First-principles data

Q: What does MACE-MPA-0 (machine-learned potential) give for CsTiSSe in Pmm2?
A: The volume is 35 Å³/atom.

Q: What does GGA-PBE give for Li₂Co₁₂As₇ (lithium cobalt arsenide) in P6̄, No. 174?
A: The volume is 13 Å³/atom.

Task: estimate the GGA-PBEsol result for CdZn₄SSe₄ in Imm2, No. 44.
Answer: hole mass (harmonic mean over directions) 0.262 m_e

Task: estimate the GGA-PBE result for Co₂HfSi₂ (cobalt hafnium silicide) in I4/mmm, No. 139 (external pressure of 8 GPa).
Answer: volume 13 Å³/atom

Task: estimate the PBE0@PBE result for a sheet of PbI2 (+2% biaxial strain in its plane).
Answer: electron affinity 3.4 eV

Q: What does GGA-PBE give for SnGe in I-4m2 (+1.2% uniaxial strain along [110])?
A: The density of states within about 0.2 eV of the Fermi level is 0.463 states/eV per atom, the mean Fermi velocity is 12.04 10⁵ m/s and the uniaxial stress, positive in tension is 1.244 GPa.

Task: estimate the DFT-LDA result for Al₃AsSb₂ in P3m1, No. 156 (under biaxial strain of -1.5% in the (112̄0) plane).
Answer: volume 26 Å³/atom

Q: What does RPBE give for Zr₂Al₃C₄ (zirconium aluminum carbide) in P6₃/mmc, No. 194 (under uniaxial strain of +2% in the [112̄0] direction)?
A: The density of states within about 0.4 eV of the Fermi level is 0.115 states/eV per atom.

Task: estimate the r²SCAN result for In2TeP in R-3m.
Answer: density 6.468 g/cm³, mean distance to the nearest neighbour 2.854 Å, lattice constant a 4.101 Å, lattice constant c 20.53 Å and mean distance from the P site to its 6 nearest neighbours 2.780 Å

Task: estimate the GGA-PBEsol result for Al₂AsP in P4̄m2, No. 115.
Answer: volume 22 Å³/atom

Q: What does AM05 give for 2H-CuAlO₂ (external pressure of 15 GPa)?
A: The computed smallest direct gap is 2.432 eV.

Task: estimate the PET-MAD-S 1.6 (machine-learned potential) result for YScGa₂N₄ (yttrium scandium gallium nitride) in R3m, No. 160 (remark: without LO-TO splitting).
Answer: highest zone-center phonon 675 cm-1

Task: estimate the GGA-PBEsol result for Mg₂OsH₆ (magnesium osmium hydride) in Fm3̄m, No. 225 (under biaxial strain of +1% in the (111) plane).
Answer: energy relative to the unstrained cell 0.762 meV/atom and mean in-plane stress, positive in tension 1.739 GPa

Task: estimate the PBE0 result for CsAsF₆ in R3̄, No. 148 (using the CsSbF₆ cell parameters).
Answer: computed smallest direct gap 7.995 eV

Q: What does WC give for Pb2ZrTiO6 in P4/mmm (remark: doubtful)?
A: The hole mass (harmonic mean over directions) is 0.448 m_e.

Task: estimate the PET-OMat-S (machine-learned potential) result for InGaP₂ (indium gallium phosphide) in P3m1, No. 156.
Answer: lowest optical phonon at the zone centre (negative if imaginary) 59.93 cm⁻¹

Task: estimate the GFN1-xTB (tight binding) result for HfSi₃C₂Ge₂ in P3m1, No. 156.
Answer: volume 18 Å³/atom

Task: estimate the r²SCAN result for TaCrAlC (tantalum chromium aluminum carbide) in P3̄m1, No. 164 (external pressure of 15 GPa).
Answer: change in volume -6.188 %

Task: estimate the PET-MAD-S 1.6 (machine-learned potential) result for Cs₂Cu₂TiSe₄ (cesium copper titanium selenide) in P4₂/mcm, No. 132 (under biaxial strain of -2% in the (001) plane).
Answer: energy relative to the unstrained cell 3.854 meV/atom and mean in-plane stress, positive in tension -1.129 GPa

Q: What does GGA-PBE give for Si₂TeO₃ in C2, No. 5?
A: The computed band gap is 2.7 eV.

Task: estimate the DFT-LDA result for MnFePd₃Ni₃ intermetallic in P4mm, No. 99 (under biaxial strain of -1.5% in the (001) plane).
Answer: density of states within about 0.2 eV of the Fermi level 0.740 states/eV per atom, spin polarisation near the Fermi level -30.41 % and largest spin moment on one atom 3.468 μB

Q: What does PET-MAD-S 1.6+D3(BJ) (machine-learned potential) give for MoWS₄ (molybdenum tungsten sulfide) in P6̄m2, No. 187 (under biaxial strain of -2% in the (0001) plane)?
A: The energy relative to the unstrained cell is 14.31 meV/atom and the mean in-plane stress, positive in tension is -6.391 GPa.

Task: estimate the PBE+rVV10L result for Na₂PbO₂ (sodium lead oxide) in C2/c, No. 15.
Answer: electron effective mass 0.78 m_e

Task: estimate the GGA-PBE result for RbZn₂BO₃Cl₂ in R32, No. 155.
Answer: electron effective mass 0.49 m_e

Task: estimate the GGA-PBEsol result for Ti4InAlN2 in P-6m2.
Answer: density of states within about 0.2 eV of the Fermi level 0.484 states/eV per atom

Task: estimate the r²SCAN result for Nb₂CrCo₃ intermetallic in P6₃/mmc, No. 194.
Answer: volume 13 Å³/atom

Task: estimate the r²SCAN result for Ti₃NiSi₄ (titanium nickel silicide) in Pm, No. 6.
Answer: density of states within about 0.2 eV of the Fermi level 0.439 states/eV per atom

Task: estimate the GGA-PBEsol result for La2YCu3O6 in C2/m (remark: doubtful).
Answer: hole mass (harmonic mean over directions) 1.891 m_e

Q: What does HSE give for a two-dimensional (2D) nanosheet of CdF₂ (cadmium fluoride)?
A: The computed band gap is 5.9 eV.

Task: estimate the rev-vdW-DF2 result for Nb₄Pb₄C₅Ge₃ in P3m1, No. 156.
Answer: formation energy 0.8 eV/atom

Task: estimate the GGA-PBE result for Hf3Ti2N5 in R-3m (-0.5% uniaxial strain along [11-20]).
Answer: volume 11 Å³/atom

Task: estimate the r²SCAN result for β-BaCu₂S₂.
Answer: formation energy -1.1 eV/atom